Computed values

Calculations on cubic NbMnRuAl [F-43m, cubic] with DFT (r2SCAN) yield a Nb 4d electron count per atom (filled states) of 4.3, a Nb 4d-band center vs. EF (occupied states) of -2.85 eV, a Mn 3d electron count per atom (filled states) of 5.7, a Mn 3d-band center vs. EF (occupied states) of -2.77 eV, a Ru 4d electron count per atom (filled states) of 7.4 and a Ru 4d-band center vs. EF (occupied states) of -2.93 eV.

Calculations on LaAgSn2Se4 [P2/m] with r2SCAN+rVV10 yield a ΔE_hull of 121 meV per atom, a cohesion energy of 4.04 eV/atom, a calculated density of 6.22 g/cc and a heat of formation with spin-orbit effects included of -0.891 eV/atom.